Calculated properties

La2Pd4GaSn in P-3m1 was studied in r2SCAN, where its interband ε2 (0.5 eV) equals 83, its interband ε2 (0.75 eV) equals 33, its interband ε2 (1 eV) equals 19, its interband ε2 (1.25 eV) equals 10, its interband ε2 (1.5 eV) equals 8.2 and its interband ε2 (2 eV) equals 7.1.
orthorhombic CuAu3Al in Cmcm was studied in r2SCAN, where its elastic constant (C11) equals 199 GPa, its elastic constant (C12) equals 143 GPa, its elastic constant (C13) equals 110 GPa, its elastic constant (C22) equals 156 GPa, its elastic constant (C23) equals 147 GPa and its elastic constant (C33) equals 197 GPa.
Rb2HgPoS in P21/m was studied in r²SCAN+rVV10, where its electrons per atom (filled shells, Rb 4p) equals 6.0, its band centre from the valence band top (filled shells, Rb 4p) equals -10.83 eV, its electrons per atom (filled shells, Hg 5d) equals 9.9, its band centre from the valence band top (filled shells, Hg 5d) equals -6.80 eV, its electrons per atom (filled shells, Po 6p) equals 4.9 and its band centre from the valence band top (filled shells, Po 6p) equals -1.44 eV.
Within HSE06, triclinic K2BiHCl6 in P1 is found to have a theoretical least direct gap of 4.87 eV, a theoretical band gap with spin-orbit coupling of 3.87 eV and a theoretical least direct gap with spin-orbit coupling of 3.92 eV.
tetragonal CuCd2InS4 in I-42m was studied in HSE06, where its theoretical least direct gap equals 1.46 eV and its theoretical band gap with spin-orbit coupling equals 1.45 eV.
Within r2SCAN, monoclinic Ba2BiV3O11 in P2_1/c is found to have a gap slope with pressure of -17.8 meV/GPa, a theoretical gap slope with log volume of 0.99 eV and a hydrostatic bulk modulus of 55.8 GPa.
monoclinic Tl2Ge2S5 in C2/c was studied in r²SCAN+rVV10, where its electrons per atom (filled shells, Tl 6s) equals 1.9, its band centre from the valence band top (filled shells, Tl 6s) equals -3.77 eV, its electrons per atom (filled shells, Tl 6p) equals 0.9, its electrons per atom (filled shells, Ge 4s) equals 1.2, its band centre from the valence band top (filled shells, Ge 4s) equals -10.28 eV and its electrons per atom (filled shells, Ge 4p) equals 2.2.
triclinic K2Ca3Si3O10 in P-1 was studied in r2SCAN, where its mean Bader basin volume (K) equals 18.1 Å³, its mean Bader basin volume (Ca) equals 12.0 Å³, its mean Bader basin volume (Si) equals 2.8 Å³ and its mean Bader basin volume (O) equals 16.4 Å³.
Within r2SCAN, Pd3Bi4 in C2/m is found to have a colour CIELAB (L*) of 86, a colour CIELAB (a*) of -2, a colour CIELAB (b*) of 7 and a colour CIELAB (C*) of 7.
Within r2SCAN, HfTiAl4 in F-43m is found to have a volume of 16.5 Å³/atom.
Within r2SCAN, tetragonal VCr3Pd12 in P4/mmm is found to have an elastic constant (C11) of 216 GPa, an elastic constant (C12) of 150 GPa, an elastic constant (C13) of 148 GPa, an elastic constant (C33) of 216 GPa, an elastic constant (C44) of 93.8 GPa and an elastic constant (C66) of 100 GPa.
Within r2SCAN, cubic CsBe2F5 in P4_132 is found to have an elastic constant (C11) of 34.4 GPa, an elastic constant (C12) of 20.9 GPa and an elastic constant (C44) of 14.0 GPa.
Within r2SCAN, orthorhombic La2PdSn in Amm2 is found to have a resistivity times mean free path along worst axis of 108 ×10⁻¹⁶ Ω m².
Within r²SCAN+rVV10, chalcopyrite zinc tin diarsenide is found to have a bulk modulus of 65 GPa.
Within r2SCAN, tetragonal LuBiV2O8 in I-4m2 is found to have a quadrupole coupling size (Bi) of 135 MHz and a highest NQR line (Bi) of 22.4 MHz.
rhombohedral Na4Y3USe8 in R-3m was studied in r²SCAN+rVV10, where its sizes of spin moments (with spin-orbit coupling, U) equals 2.46 μB.